Simulation summary

| formula | space group | system | lab value | method | remark | result |
|---|---|---|---|---|---|---|
| monoclinic CoFeLa₂O₆ | C2/c, No. 15 | - | - | PBEsol | - | total magnetic moment per atom 0.44 μ_B/atom |
| NbWAl6 | Cmmm | - | - | PBEsol | - | density of states N(E) averaged over approximately EF ± 0.2 eV 0.386 states/eV per atom; Voigt–Reuss–Hill shear modulus 97.37 GPa; Hill-averaged Young's modulus 238.3 GPa; Poisson's ratio from the Hill-averaged bulk and shear moduli 0.224; longitudinal wave velocity of the polycrystalline aggregate 6.765 km s⁻¹; aggregate shear-wave velocity VS 4.035 km s⁻¹ |
| orthorhombic Sn₂Ni₃Mn₃ | Amm2, No. 38 | +2.4% isotropic strain within the (001) plane | - | PBEsol | - | V/N 13.4 Å^3/atom |
| hexagonal silica | P6₄22, No. 181 | -2.4% isotropic strain within the (112̄0) plane | SiO2 (amorphous): electron mass 0.5 m_e (film, tunnelling effective mass, thermally grown thin oxide, Fowler-Nordheim tunnelling) | PBE | - | conduction-band effective mass 0.76 m_0 |
| rhombohedral ordered In₀.₅Ga₀.₅Te | R3m, No. 160 | - | - | PBE+D3(BJ) | - | V/N 32.1 Å^3/atom |
| W3MoGeSi7 | Pm | -3% biaxial strain in the (010) plane, other dimensions held | - | PET-OMat-S (machine-learned potential) | - | energy difference ΔE with respect to the unstrained lattice 47.63 meV/atom; average of the two in-plane principal stresses (tension taken as positive) -19.92 GPa |
| LaYAl2O6 | I-42m | at 1.5 GPa | - | r2SCAN | doubtful | directional harmonic mean hole mass ⟨1/mh*⟩⁻¹ 1.122 m_0 |
| tetragonal magnesium oxide | P4₂/mnm, No. 136 | - | - | r2SCAN | - | conduction-band effective mass 0.38 m_0 |
| cubic ordered GaSb₀.₇₅As₀.₂₅ | P4̄3m, No. 215 | - | GaSb0.75As0.25 (alloy, F-43m): band gap 0.68 eV (polycrystal, 300 K, optical) | PBE+D3(BJ) | - | computed energy gap 0.00 eV |
| tetragonal MnZnAs | P4/nmm, No. 129 | - | - | PBEsol | - | calculated density 6.593 g/cm3; mean nearest-neighbour distance 2.503 angstrom; a 4.289 angstrom; c lattice constant 5.346 angstrom; ⟨d⟩ from the Zn site to its 10 NNs 2.793 angstrom |
| orthorhombic calcium carbonate | Pnma, No. 62 | +0.8% isotropic strain within the (001) plane | - | r2SCAN | doubtful | directional harmonic mean hole mass ⟨1/mh*⟩⁻¹ 2.794 m_0 |
| orthorhombic Ti₂LaKO₆ | Amm2, No. 38 | - | - | RPBE | doubtful: it includes the strain energy of another functional's geometry | formation energy -2.85 eV atom⁻¹ |